First-principles data

According to r2SCAN, a neutral Li monovacancy (V_Li) in LiTiO₂ (space group I4₁/amd) (32-atom simulation cell, with respect to the elemental phases) (remark: doubtful: it includes the strain energy of another functional's geometry) has a formation energy of 1.63 eV.